Compound; Space group; System; Functional; Remark; Result
Hf₆Si₂P; No. 189; -; PET-OMat-S (machine-learned potential); -; "G_H 70.35 GPa; aggregate Young's modulus Y (VRH) 181.1 GPa; elastic stiffness c11 230.9 GPa; elastic stiffness c12 88.96 GPa; elastic stiffness c13 110.7 GPa; elastic stiffness c33 193.5 GPa"
Ca3La3Pd4; C2; Pt substituting for Pd (site 1 of 3), 1 in 12; r²SCAN+SOC; -; DOS near E_F (about ±0.4 eV) 0.720 states/eV per atom
ZnCaAs(001) slab; No. 12; thickness t = 12.7 Å; r²SCAN; -; "average nearest-neighbor distance ⟨d_NN⟩ 2.687 Å; film thickness (nucleus to nucleus) 9.801 Å; minimum distance between any two atoms 2.552 Å"
SnSi₂Ge₆C; No. 8; -; GGA-PBEsol; -; bulk modulus 78 GPa
hexagonal ZrO; P-62m; (10-10) surface, 7.6 Å film; HSE; -; electron work function 3.46 eV
VMgO₃(010) slab; No. 63; thickness t = 5.1 Å; r²SCAN+rVV10; -; highest spin moment of any atom 0.762 Bohr magnetons
MnCuSrSe₃; No. 63; -; MACE-MPA-0 (machine-learned potential); without LO-TO splitting; highest optical phonon frequency at Γ 187 cm⁻¹
Ga₂VZr₆(101̄0) slab; No. 189; thickness t = 19.6 Å; r²SCAN; -; DOS near E_F (about ±0.2 eV) 0.940 states/eV per atom
Sn₄CoSc; No. 69; Zn substituting for Co, 1 out of 4; r²SCAN; -; "lattice parameter c 12.86 Å; average bond length at the dopant site (8 nearest neighbors) 2.892 Å; ΔV/V (per-atom volumes) 2.660 %"
IrV₁₁; No. 71; -; SevenNet-0 (machine-learned potential); -; "G_H 22.32 GPa; aggregate Young's modulus Y (VRH) 64.69 GPa; Poisson's ratio ν_H in the Hill approximation 0.449; polycrystalline longitudinal sound velocity 5.585 km s⁻¹; transverse elastic wave velocity in the polycrystal 1.701 km s⁻¹; Θ_D (elastic) 242.3 K"
Al₂GaIn₃Sb₆; No. 25; Ge substituting for Sb (site 3 of 4), 1 out of 24; r²SCAN; doubtful; ΔE_sub 0.83 eV
Zn₇MgS₄Se₄; No. 156; I substituting for Se (site 3 of 4), doped with 25% iodine; r²SCAN; -; "total spin magnetic moment of the cell 0.959 Bohr magnetons; highest spin moment of any atom 0.251 Bohr magnetons"